When a surface O atom (bonded to H and Hf, and to Zn of the adsorbate; level with the adsorbate-free surface's top heavy atom) beside the adsorbed product of the step O-H* + ZnEt2 → O-ZnEt* + C2H6 on (1̄11) face of monoclinic-phase HfO₂ hydroxylated to 2.3 terminal and 2.3 bridging OH nm⁻² with 2.3 coadsorbed H₂O nm⁻² (coverage = 0.76/nm2) is calculated with r2SCAN+rVV10 (remark: the product may have lower forms), the d(O–H) is 0.96 Å, the d(O–Hf) is 2.12 Å and the oxygen–zinc bond distance to the adsorbate is 1.96 Å.